Computed values

Within DD-RSH-CAM, carbon replacing hafnium in ordered Hf0.5Zr0.5O2 in P21, monoclinic (ordered alloy) (remark: a charge may not be stable) is found to have an emission bandwidth at 300 K for electron capture by a center of charge +1 of 0.75 eV.
Within rev-vdW-DF2, CCHCH(C)O adsorbed on Ru(0001) (remark: this method missed its lab check) is found to have a formation energy taking CH4(g), H2O(g) and H2(g) as reference states of 4.49 eV.
Within r2SCAN+rVV10 on r2SCAN geometries, an Co atom dissolved interstitially in amorphous Si3N4 (charge +1, Fermi level at the gap centre, ⟨lowest-energy site⟩ averaged over the simulation cells) (remark: not checked against measurements; a learned potential made the glass; the guest binds to a flaw of the glass in some cells) is found to have a formation energy in the Co-rich limit (bulk Co reference) of 1.39 eV and an insertion energy relative to an isolated Co atom of -3.50 eV.
the gas-phase dissociative ionization e⁻ + AsMe2(NHMe) → AsMe(NHMe)⁺ + CH3 + 2 e⁻ was studied in ωB97M-V//ωB97X-D3(BJ) (remark: not checked against measurements), where its thermodynamic threshold energy at 0 K equals 9.14 eV.
Pt2In3 in P-3m1, trigonal (geometry optimized at the r²SCAN level) was studied in r2SCAN with spin–orbit coupling + Boltzmann transport with a constant relaxation time (remark: the same calculation in r2SCAN missed its lab check on Hall coefficients for a constant mean free path), where its ordinary RH (B ∥ a, B → 0, 295 K) equals 5.26 ×10⁻¹⁰ m³/C, its normal Hall coefficient at 295 K in a weak magnetic field parallel to c (negative for n-type conduction) equals 5.55 ×10⁻¹⁰ m³/C and its direction-averaged ordinary low-field Hall coefficient RH at 295 K (negative for electrons) equals 5.36 ×10⁻¹⁰ m³/C.
Within rev-vdW-DF2, CH2CCHC(CH2)OH adsorbed on Mo(111) (remark: this method missed its lab check on binding energies) is found to have a ΔG_ads (harmonic approximation, 200 °C, 10 Pa) of -2.48 eV, a ΔG_ads (harmonic approximation, 300 °C, 10 Pa) of -2.16 eV and a ΔG_ads (harmonic approximation, 400 °C, 10 Pa) of -1.85 eV.
An O atom (bonded to 2 In and 2 Zn; 3.53 Å from the defect) at an O vacancy (charge 0; the missing O was bonded to 3 In and 1 Ga; nearest metals Ga at 1.6 Å, In at 1.9 Å, In at 2.4 Å, In at 2.4 Å and Ga at 3.5 Å) in a-InGaZnO (In:Ga:Zn = 2:1:2) was studied in LAK on r2SCAN geometries (remark: such values missed their lab check; a learned potential made the glass), where its ¹⁷O QCC (C_Q) equals 2.09 MHz.
a pair of neutral He and Os atoms in vacuum (lowest-energy electronic solution found, head-on encounter, energy as ECM) was studied in scalar-relativistic LDA (remark: not checked against measurements), where its turning-point distance for a collision energy of 300 eV equals 0.4728 angstrom, its turning-point distance for a collision energy of 1000 eV equals 0.3001 angstrom and its turning-point distance for a collision energy of 3000 eV equals 0.1841 angstrom.
A Zn atom (bonded to 5 O; 3.21 Å from the defect) at an O vacancy holding one H (charge -1; as H on metal; the missing O was bonded to 1 Ga and 2 Zn; nearest metals Zn at 1.3 Å, Zn at 1.6 Å, Ga at 1.7 Å, In at 3.1 Å and Zn at 3.5 Å) in reduced-density amorphous InGaZnO4 (ρ = 5.24 g cm⁻³) was studied in r2SCAN meta-GGA (remark: such values missed their lab check; a learned potential made the glass; metals trap two of the electrons, and in HSE06 such forms are almost never as stable as charge +1), where its zinc-67 quadrupolar coupling C_Q equals -11.7 MHz and its η (EFG) equals 0.28.
Within DD-r2SCAN, copper on a lattice site in silicon (most stable geometry for each charge state) is found to have a lowest principal elastic dipole moment at charge -2 and EF = Ev (positive sign: defect expands the lattice) of -6.8 eV, a P2 (principal elastic dipole components ordered P1 ≤ P2 ≤ P3, positive = expansive), q = -2, EF = E_VBM of -0.2 eV and an elastic dipole tensor, max. principal value (q = -2, EF at VBM, > 0 for expansion) of -0.2 eV.
an intermediate of the gas-phase ligand exchange Rh(cod)Cp + AlH3 → RhH(cod) + AlH2Cp (singlet, with both the old and the new bonds; cod: 1,5-cyclooctadiene) was studied in PW6B95-D3(BJ)//ωB97X-D3(BJ) (remark: not checked against measurements), where its enthalpy minus the summed enthalpies of the isolated reactants, all at 298 K equals -62.4 kJ mol⁻¹.
Within scalar-relativistic r2SCAN, an isolated pair of neutral K and Cr atoms (lowest electronic state found, spin-unrestricted) is found to have a net number of unpaired electrons at 0.2 Å of 1, a net number of unpaired electrons at 0.25 Å of 1, a net number of unpaired electrons at 0.3 Å of 1, a net number of unpaired electrons at 0.35 Å of 1, a net number of unpaired electrons at 0.4 Å of 1 and a net number of unpaired electrons at 0.45 Å of 1.